* V₃CP (Cmcm): PBEsol crystallographic density D_x 5.92 g/cm3, E_hull (compound itself excluded from the hull) 2 meV/atom, DOS at E_F 0.72 per eV per atom
* wolframite NiWO₄: r²SCAN+U crystallographic density D_x 7.91 g/cm3, E_hull (compound itself excluded from the hull) -62 meV/atom
* Na₄GeO₄ (P1̄): r2SCAN crystallographic density D_x 3.14 g/cm3, E_hull (compound itself excluded from the hull) -123 meV/atom, cohesive energy of the solid 4.05 eV atom⁻¹
* Ho₆NpO₁₂ (R3̄): r2SCAN crystallographic density D_x 9.04 g/cm3, E_hull (compound itself excluded from the hull) -64 meV/atom
* GeSb₃Te₆ (P2₁/m): r²SCAN+rVV10 crystallographic density D_x 6.07 g/cm3, E_hull (compound itself excluded from the hull) 67 meV/atom, cohesive energy of the solid 2.78 eV atom⁻¹, DOS at E_F 0.35 per eV per atom
* Hf₃GeO₈ (I4̄2m): r²SCAN+rVV10 crystallographic density D_x 9.50 g/cm3, E_hull (compound itself excluded from the hull) 10 meV/atom, cohesive energy of the solid 7.28 eV atom⁻¹
* HfIrGe (Pnma): r2SCAN crystallographic density D_x 14.93 g/cm3, E_hull (compound itself excluded from the hull) -79 meV/atom, cohesive energy of the solid 6.68 eV atom⁻¹, DOS at E_F 0.58 per eV per atom
* V₂Cr₂C₃ (C2/m): r2SCAN crystallographic density D_x 5.84 g/cm3, E_hull (compound itself excluded from the hull) 37 meV/atom, cohesive energy of the solid 5.91 eV atom⁻¹, DOS at E_F 0.64 per eV per atom
* Pd5Se2 (C2/c): r2SCAN crystallographic density D_x 9.96 g/cm3, E_hull (compound itself excluded from the hull) 38 meV/atom, cohesive energy of the solid 3.85 eV atom⁻¹, DOS at E_F 0.53 per eV per atom
* CrB-type ZrPd: optB86b-vdW crystallographic density D_x 8.71 g/cm3, E_hull (compound itself excluded from the hull) -6 meV/atom, DOS at E_F 0.68 per eV per atom
* ordered Hf₁.₅Zr₀.₅C (R3̄m): r2SCAN crystallographic density D_x 10.87 g/cm3, E_hull (compound itself excluded from the hull) 44 meV/atom, cohesive energy of the solid 7.40 eV atom⁻¹, DOS at E_F 0.57 per eV per atom
* Ba₅In₄Te₄S₇ (Imm2): r²SCAN+rVV10 crystallographic density D_x 4.94 g/cm3, E_hull (compound itself excluded from the hull) 1 meV/atom, cohesive energy of the solid 4.23 eV atom⁻¹